Calculated properties

In2Ga2S5Se (100) surface [C2], thickness t = 13.9 Å | HSE06 hybrid DFT (remark: doubtful: the cells may differ in a second way, such as a distortion that only some of them made, so their differences needn't come from the stated change) | ionization energy 6.8 eV
Pb2CdSnSe4 [P2/m], neutral antisite Sn on the Cd sublattice (Sn_Cd), supercell size: 32 atoms, reference: pure elements | revTPSS (remark: doubtful: it includes the strain energy of another functional's geometry) | E_form -0.1 eV
KBiSSe (11-20) surface [R3m], thickness t = 4.2 Å | HSE06 hybrid DFT | ionization energy 5.0 eV
MgAg2SiS4 [I-42m] | HSEsol | computed min. direct gap 2.605 eV
Mg2Ir2Ga [P4/mbm], neutral Ga-on-Mg antisite, 40-atom cell, from the pure elements | vdW-DF-C09 (remark: doubtful: it includes the strain energy of another functional's geometry) | E_form 0.5 eV
GeSiC [P1], neutral antisite Si on the Ge sublattice (Si_Ge) (site 4 of 4), supercell size: 48 atoms, reference: pure elements | r2SCAN meta-GGA | E_form -0.6 eV
HfZr3Zn2In5 [Pm] | r2SCAN meta-GGA | mean interatomic distance between zirconium and its 12 nearest neighbouring atoms 3.091 angstrom | mean interatomic distance between hafnium and its 12 nearest neighbouring atoms 3.047 angstrom
SbBO3, Sb-site P (P_Sb) in a sheet, 1/6 substitution | HSE06 hybrid DFT (remark: doubtful) | ionization energy 6.8 eV
AlP3, (10-11) slab, thickness of about 10 Å, with substitution of the outermost Al by In | HISS | computed min. direct gap 1.915 eV
1T-niobium ditelluride, 2D sheet, 2-layer | r2SCAN+D3(BJ) | mean density of states in a window of roughly ±0.2 eV centred on EF 0.599 states/eV per atom
CaCuAl, (100) film, about 14 Å thick (on the ordered crystal's own axes), with Pt for the outermost Cu | optPBE-vdW | E_vac − EF 4.2 eV
Ag9Zn2Ga [P4/mmm], Zn-site In (In_Zn), 1/4 substitution | r2SCAN+SOC | mean density of states in a window of roughly ±0.4 eV centred on EF 0.288 states/eV per atom